compound	symmetry	system	theory	remark	result
sapphire (aluminium oxide)	-	Zr dopant on an Al site neighboring a Ca dopant on an Al site, charge 0, atom: Ca with 6 O at 2.06 to 2.36 Å, part of the defect	r²SCAN	-	Bader charge of Ca (ground state) 1.49 e
CaF2	Fm-3m	La on Ca's site next to O on F's site, charge 0, atom: Ca with 1 O at 2.31 Å and 7 F at 2.36 to 2.42 Å, 2.3 Å from the defect	r²SCAN	-	Bader charge of Ca (ground state) 1.67 e; change in the Bader charge of Ca (from the perfect crystal) -0.02 e
free-standing monolayer 1T-PtSe2 with one Pt vacancy and one adsorbed Ca atom	-	in its adsorbed configuration, reached from the upper face	r2SCAN+rVV10	the atom pulls one of the sheet's from its place	Bader charge of Ca 1.46 e; Hirshfeld moment of Ca 0.00 μB; net spin moment 0.0 μB; shortest Ca-Se distance 2.78 Å
gallium(III) nitride (GaN)	-	Sc dopant on a Ga site neighboring a Ca dopant on a Ga site, charge -1, atom: Ca with 4 N at 2.22 to 2.24 Å, part of the defect	r²SCAN	-	Bader charge of Ca (ground state) 1.42 e
aluminum nitride (AlN)	F-43m	Ca_Al at the ISF on the (111) plane, charge state -1	r2SCAN (VASP)	-	Bader charge of Ca (on the site nearest the fault plane) 1.4 e; shortest Ca-N distance (on the site nearest the fault plane) 2.192 Å; displacement of Ca off its site (on the site nearest the fault plane) 0.04 Å; Bader charge of Ca (far from the fault) 1.4 e; shortest Ca-N distance (far from the fault) 2.192 Å; displacement of Ca off its site (far from the fault) 0.01 Å
platinum (Pt)	Fm-3m	Ca substituting for Pt at the (111) coherent twin boundary	r²SCAN	-	Bader charge of Ca (on the site nearest the fault plane) 1.30 e; distance from Ca to its nearest atom (on the site nearest the fault plane) 2.822 Å; Bader charge of Ca (far from the fault) 1.29 e; distance from Ca to its nearest atom (far from the fault) 2.808 Å; relaxation volume (far from the fault) 5.3 Å³